DFT results

tetragonal Ni₄Cu₃ (I4/mmm, #139), (001) plane strained biaxially by +1.5% by r²SCAN → mean atomic volume 11 Å3/atom
orthorhombic GeCl₂F₃I (Cmce, #64) by r2SCAN+D3(BJ) → directional harmonic mean hole mass ⟨1/mh*⟩⁻¹ 1.449 m0
hexagonal ScTiN (P6̄m2, #187), at a pressure of 10 GPa by PBEsol → mean atomic volume 13 Å3/atom
monoclinic TiMo₄Al (C2/m, #12), under uniaxial strain of +1.5% in the [001] direction, other dimensions fixed by EAM (force field) → strain energy per atom 3.232 meV atom⁻¹, uniaxial tensile stress (negative in compression) 4.209 GPa